compound, system, functional, remark, result
C₂H₄ on clean CoSi₂(111) with a Si-Co-Si trilayer termination, "coverage 0.91 per nm², intact", r2SCAN+rVV10, "distant slab atoms move, so it may depend on the cell's size", "distortion energy of the surface on adsorption 0.76 eV; adsorbate contribution to the deformation energy 2.65 eV; interaction term of the adsorption energy, with adsorbate and surface in their deformed geometries -4.72 eV; nonlocal correlation contribution to the adsorption energy (dispersion) -0.25 eV; change in zero-point energy upon adsorption 0.06 eV; highest harmonic vibrational frequency of the adsorbate 3083 cm^-1"
BCl₃ adsorption on diamond(100)-(2 × 1) with both dimer atoms each bearing one H, "coverage 0.99 per nm², intact", r2SCAN+rVV10, -, "distortion energy of the surface on adsorption 0.00 eV; adsorbate contribution to the deformation energy 0.00 eV; interaction term of the adsorption energy, with adsorbate and surface in their deformed geometries -0.33 eV; nonlocal correlation contribution to the adsorption energy (dispersion) -0.26 eV; change in zero-point energy upon adsorption 0.01 eV; highest harmonic vibrational frequency of the adsorbate 946 cm^-1"
SOCl₂ adsorbed on H-terminated Si(100)-(2×1) with one H per dimer atom, "coverage 0.85 per nm², intact", r2SCAN+rVV10, "at best metastable, as a reacted form is lower in r2SCAN+rVV10", "distortion energy of the surface on adsorption 0.01 eV; adsorbate contribution to the deformation energy 0.00 eV; interaction term of the adsorption energy, with adsorbate and surface in their deformed geometries -0.35 eV; nonlocal correlation contribution to the adsorption energy (dispersion) -0.23 eV; change in zero-point energy upon adsorption 0.01 eV; highest harmonic vibrational frequency of the adsorbate 1242 cm^-1"
acetone adsorbed on bare RuO2(110), "coverage 0.85 per nm², intact", r2SCAN+rVV10, the slab's magnetism is unchecked; the slab's magnetism is probably much exaggerated, "distortion energy of the surface on adsorption 0.09 eV; adsorbate contribution to the deformation energy 0.10 eV; interaction term of the adsorption energy, with adsorbate and surface in their deformed geometries -1.86 eV; nonlocal correlation contribution to the adsorption energy (dispersion) -0.37 eV"
atomic H adsorbed on α-cristobalite SiO2(101) with 4.9 NH2 per nm², coverage 0.61 per nm², r2SCAN+rVV10, "the surface is metastable, as it has a lower form", "distortion energy of the surface on adsorption 0.72 eV; interaction term of the adsorption energy, with adsorbate and surface in their deformed geometries -0.87 eV; nonlocal correlation contribution to the adsorption energy (dispersion) -0.11 eV; change in zero-point energy upon adsorption 0.32 eV; highest harmonic vibrational frequency of the adsorbate 2974 cm^-1"
BF₃ on fluorinated wurtzite ZnO(101̄0) with 11.9 F/nm², "coverage 0.75 per nm², intact", r2SCAN+rVV10, "the surface is metastable, as it has a lower form", "distortion energy of the surface on adsorption 0.80 eV; adsorbate contribution to the deformation energy 1.68 eV; interaction term of the adsorption energy, with adsorbate and surface in their deformed geometries -3.79 eV; nonlocal correlation contribution to the adsorption energy (dispersion) -0.30 eV; change in zero-point energy upon adsorption 0.04 eV; highest harmonic vibrational frequency of the adsorbate 1173 cm^-1"
RuO₄ on amorphous Al₂O₃ bearing 7.2 nm⁻² F, "coverage 0.90 per nm², intact", r2SCAN+rVV10, "one small patch, and a learned potential made the glass; the surface is metastable, as it has a lower form", "distortion energy of the surface on adsorption 0.29 eV; adsorbate contribution to the deformation energy 0.06 eV; interaction term of the adsorption energy, with adsorbate and surface in their deformed geometries -1.29 eV; nonlocal correlation contribution to the adsorption energy (dispersion) -0.25 eV; change in zero-point energy upon adsorption 0.03 eV; highest harmonic vibrational frequency of the adsorbate 1007 cm^-1"
"atomic H adsorbed on Si0.5Ge0.5(100), with OH on each dimer's Si and H on its Ge, on alternate sides of the row", coverage 0.82 per nm², r2SCAN+rVV10, one random arrangement of the alloy; a bond of the surface opens, "distortion energy of the surface on adsorption 2.07 eV; interaction term of the adsorption energy, with adsorbate and surface in their deformed geometries -3.60 eV; nonlocal correlation contribution to the adsorption energy (dispersion) -0.04 eV; change in zero-point energy upon adsorption 0.21 eV; highest harmonic vibrational frequency of the adsorbate 2079 cm^-1"
benzaldehyde adsorbed on β-Si3N4(0001) with 6.0 NH2 and 6.0 NH per nm², "coverage 0.67 per nm², intact", r2SCAN+rVV10, -, "distortion energy of the surface on adsorption 0.04 eV; adsorbate contribution to the deformation energy 0.01 eV; interaction term of the adsorption energy, with adsorbate and surface in their deformed geometries -0.61 eV; nonlocal correlation contribution to the adsorption energy (dispersion) -0.29 eV"
"AlMe2Cl adsorbed on hydroxylated β-Ga2O3(010), with 5.8 terminal OH and 5.8 bridging OH per nm²", "coverage 0.73 per nm², intact", r2SCAN+rVV10, -, "distortion energy of the surface on adsorption 0.77 eV; adsorbate contribution to the deformation energy 0.64 eV; interaction term of the adsorption energy, with adsorbate and surface in their deformed geometries -3.45 eV; nonlocal correlation contribution to the adsorption energy (dispersion) -0.37 eV"
CF2 adsorbed on amorphous HfO2 with 6.7 OH per nm², "coverage 0.84 per nm², intact", r2SCAN+rVV10, "partly dissociated, with a bond stretched by over 18%; one small patch, and a learned potential made the glass; at best metastable, as a reacted form is lower in r2SCAN+rVV10; a bond of the surface opens", "distortion energy of the surface on adsorption 1.70 eV; adsorbate contribution to the deformation energy 0.74 eV; interaction term of the adsorption energy, with adsorbate and surface in their deformed geometries -4.20 eV; nonlocal correlation contribution to the adsorption energy (dispersion) -0.24 eV; change in zero-point energy upon adsorption 0.10 eV; highest harmonic vibrational frequency of the adsorbate 1186 cm^-1"
AlEt3 adsorbed on a free monolayer of h-BN, "coverage 0.74 per nm², intact", r2SCAN+rVV10, -, "distortion energy of the surface on adsorption 0.04 eV; adsorbate contribution to the deformation energy 0.05 eV; interaction term of the adsorption energy, with adsorbate and surface in their deformed geometries -0.79 eV; nonlocal correlation contribution to the adsorption energy (dispersion) -0.43 eV"
TaF₅ on clean Mo(110), "coverage 0.89 per nm², intact", r2SCAN+rVV10, "partly dissociated, with a bond stretched by over 18%", "distortion energy of the surface on adsorption 0.27 eV; adsorbate contribution to the deformation energy 4.13 eV; interaction term of the adsorption energy, with adsorbate and surface in their deformed geometries -6.61 eV; nonlocal correlation contribution to the adsorption energy (dispersion) -0.53 eV; change in zero-point energy upon adsorption 0.00 eV; highest harmonic vibrational frequency of the adsorbate 651 cm^-1"
AlMe3 adsorbed on bare TiC(100), "coverage 0.82 per nm², intact", r2SCAN+rVV10, -, "distortion energy of the surface on adsorption 0.14 eV; adsorbate contribution to the deformation energy 0.80 eV; interaction term of the adsorption energy, with adsorbate and surface in their deformed geometries -2.86 eV; nonlocal correlation contribution to the adsorption energy (dispersion) -0.48 eV"
WF6 adsorbed on bare W(110), "coverage 0.88 per nm², intact", r2SCAN+rVV10, "at best metastable, as a reacted form is lower in r2SCAN+rVV10", "distortion energy of the surface on adsorption 0.28 eV; adsorbate contribution to the deformation energy 3.30 eV; interaction term of the adsorption energy, with adsorbate and surface in their deformed geometries -5.77 eV; nonlocal correlation contribution to the adsorption energy (dispersion) -0.52 eV"
ZnMe2 adsorbed on bare monoclinic ZrO2(-111), "coverage 0.75 per nm², intact", r2SCAN+rVV10, -, "distortion energy of the surface on adsorption 0.24 eV; adsorbate contribution to the deformation energy 0.49 eV; interaction term of the adsorption energy, with adsorbate and surface in their deformed geometries -1.95 eV; nonlocal correlation contribution to the adsorption energy (dispersion) -0.38 eV"
iPrOH adsorbed on bare Ir(111), "coverage 0.98 per nm², intact", r2SCAN+rVV10, -, "distortion energy of the surface on adsorption 0.04 eV; adsorbate contribution to the deformation energy 0.05 eV; interaction term of the adsorption energy, with adsorbate and surface in their deformed geometries -1.12 eV; nonlocal correlation contribution to the adsorption energy (dispersion) -0.41 eV"
clean monoclinic WO₃(001) substrate after Mo(CO)₆ adsorption, "coverage 0.92 per nm², intact", r2SCAN+rVV10, -, "distortion energy of the surface on adsorption 0.07 eV; adsorbate contribution to the deformation energy 0.03 eV; interaction term of the adsorption energy, with adsorbate and surface in their deformed geometries -0.99 eV; nonlocal correlation contribution to the adsorption energy (dispersion) -0.48 eV"
NH3 adsorbed on a free monolayer of WSe2, "coverage 0.66 per nm², intact", r2SCAN+rVV10, -, "distortion energy of the surface on adsorption 0.00 eV; adsorbate contribution to the deformation energy 0.00 eV; interaction term of the adsorption energy, with adsorbate and surface in their deformed geometries -0.16 eV; nonlocal correlation contribution to the adsorption energy (dispersion) -0.10 eV; change in zero-point energy upon adsorption 0.02 eV; highest harmonic vibrational frequency of the adsorbate 3586 cm^-1"
H₂O on clean Cu(100), "coverage 0.99 per nm², intact", r2SCAN+rVV10, -, "distortion energy of the surface on adsorption 0.03 eV; adsorbate contribution to the deformation energy 0.00 eV; interaction term of the adsorption energy, with adsorbate and surface in their deformed geometries -0.53 eV; nonlocal correlation contribution to the adsorption energy (dispersion) -0.12 eV; change in zero-point energy upon adsorption 0.06 eV; highest harmonic vibrational frequency of the adsorbate 3783 cm^-1"
ClF₃ adsorbed on Cl-terminated Ge(100)-(2×1) with one Cl per dimer atom, "coverage 0.78 per nm², intact", r2SCAN+rVV10, "at best metastable, as a reacted form is lower in r2SCAN+rVV10", "distortion energy of the surface on adsorption 0.14 eV; adsorbate contribution to the deformation energy 0.17 eV; interaction term of the adsorption energy, with adsorbate and surface in their deformed geometries -0.82 eV; nonlocal correlation contribution to the adsorption energy (dispersion) -0.25 eV; change in zero-point energy upon adsorption 0.01 eV; highest harmonic vibrational frequency of the adsorbate 667 cm^-1"
"PCl₃ on p(2×2)-O/Ru(0001), 0.25 ML O in hcp hollows", "coverage 0.99 per nm², intact", r2SCAN+rVV10, "at best metastable, as a reacted form is lower in r2SCAN+rVV10", "distortion energy of the surface on adsorption 0.16 eV; adsorbate contribution to the deformation energy 0.01 eV; interaction term of the adsorption energy, with adsorbate and surface in their deformed geometries -2.27 eV; nonlocal correlation contribution to the adsorption energy (dispersion) -0.55 eV; change in zero-point energy upon adsorption 0.03 eV; highest harmonic vibrational frequency of the adsorbate 481 cm^-1"
"atomic F adsorbed on bare WC(0001), ending in W", coverage 1.14 per nm², r2SCAN+rVV10, -, "distortion energy of the surface on adsorption 0.07 eV; interaction term of the adsorption energy, with adsorbate and surface in their deformed geometries -5.35 eV; nonlocal correlation contribution to the adsorption energy (dispersion) -0.10 eV; change in zero-point energy upon adsorption 0.06 eV; highest harmonic vibrational frequency of the adsorbate 403 cm^-1"
hexafluoroacetylacetone (enol) adsorbed on a free monolayer of MoS2, "coverage 0.72 per nm², intact", r2SCAN+rVV10, -, "distortion energy of the surface on adsorption 0.00 eV; adsorbate contribution to the deformation energy 0.02 eV; interaction term of the adsorption energy, with adsorbate and surface in their deformed geometries -0.60 eV; nonlocal correlation contribution to the adsorption energy (dispersion) -0.45 eV"
adsorbed (CH3)3Ga on a bare GaN(101̄0) surface, "coverage 1.01 per nm², intact", r2SCAN+rVV10, "at best metastable, as a reacted form is lower in r2SCAN+rVV10", "distortion energy of the surface on adsorption 0.16 eV; adsorbate contribution to the deformation energy 0.56 eV; interaction term of the adsorption energy, with adsorbate and surface in their deformed geometries -2.40 eV; nonlocal correlation contribution to the adsorption energy (dispersion) -0.47 eV"
SiF₂ adsorbate on a hydroxylated TiO₂(001) anatase surface with a terminal OH coverage of 4.7 per nm², "coverage 0.78 per nm², intact", r2SCAN+rVV10, "the gap nearly closes, so it's sensitive to the cell and method; the real surface's reconstruction is left out; a bond of the surface opens", "distortion energy of the surface on adsorption 5.02 eV; adsorbate contribution to the deformation energy 0.13 eV; interaction term of the adsorption energy, with adsorbate and surface in their deformed geometries -7.90 eV; nonlocal correlation contribution to the adsorption energy (dispersion) -0.23 eV; change in zero-point energy upon adsorption 0.12 eV; highest harmonic vibrational frequency of the adsorbate 945 cm^-1"
COS/RuAl(110) adsorption system with a bare substrate, "coverage 1.00 per nm², intact", r2SCAN+rVV10, "at best metastable, as a reacted form is lower in r2SCAN+rVV10", "distortion energy of the surface on adsorption 0.26 eV; adsorbate contribution to the deformation energy 3.27 eV; interaction term of the adsorption energy, with adsorbate and surface in their deformed geometries -5.47 eV; nonlocal correlation contribution to the adsorption energy (dispersion) -0.32 eV; change in zero-point energy upon adsorption -0.02 eV; highest harmonic vibrational frequency of the adsorbate 1194 cm^-1"
"octafluorocyclobutane adsorbed on bare NiSi(010), in the setting Pnma, whose b is the shortest axis", "coverage 0.89 per nm², intact", r2SCAN+rVV10, "the thin slab distorts; the surface is metastable, as it has a lower form; at best metastable, as a reacted form is lower in r2SCAN+rVV10", "distortion energy of the surface on adsorption 0.00 eV; adsorbate contribution to the deformation energy 0.01 eV; interaction term of the adsorption energy, with adsorbate and surface in their deformed geometries -0.39 eV; nonlocal correlation contribution to the adsorption energy (dispersion) -0.31 eV"
"SiMe3(NMe2) adsorbed on TiN(111), with a full layer of O in the places of the next N", "coverage 1.08 per nm², intact", r2SCAN+rVV10, an idealized termination; a bond of the surface opens, "distortion energy of the surface on adsorption 1.43 eV; adsorbate contribution to the deformation energy 0.27 eV; interaction term of the adsorption energy, with adsorbate and surface in their deformed geometries -2.99 eV; nonlocal correlation contribution to the adsorption energy (dispersion) -0.46 eV"
adsorbed BF₃ on θ-phase TaN(0001) with every next-layer N site taken by NH, "coverage 1.12 per nm², intact", r2SCAN+rVV10, an idealized termination; a bond of the surface opens, "distortion energy of the surface on adsorption 1.46 eV; adsorbate contribution to the deformation energy 2.44 eV; interaction term of the adsorption energy, with adsorbate and surface in their deformed geometries -4.84 eV; nonlocal correlation contribution to the adsorption energy (dispersion) -0.28 eV; change in zero-point energy upon adsorption 0.02 eV; highest harmonic vibrational frequency of the adsorbate 1040 cm^-1"
SiH₄/r-SnO₂(110) (clean), "coverage 0.78 per nm², intact", r2SCAN+rVV10, "at best metastable, as a reacted form is lower in r2SCAN+rVV10", "distortion energy of the surface on adsorption 0.07 eV; adsorbate contribution to the deformation energy 0.09 eV; interaction term of the adsorption energy, with adsorbate and surface in their deformed geometries -0.79 eV; nonlocal correlation contribution to the adsorption energy (dispersion) -0.19 eV; change in zero-point energy upon adsorption 0.05 eV; highest harmonic vibrational frequency of the adsorbate 2301 cm^-1"
"aniline adsorbed on Co(0001), with a full layer of H in fcc hollows", "coverage 1.19 per nm², intact", r2SCAN+rVV10, -, "distortion energy of the surface on adsorption 0.01 eV; adsorbate contribution to the deformation energy 0.00 eV; interaction term of the adsorption energy, with adsorbate and surface in their deformed geometries -0.72 eV; nonlocal correlation contribution to the adsorption energy (dispersion) -0.48 eV"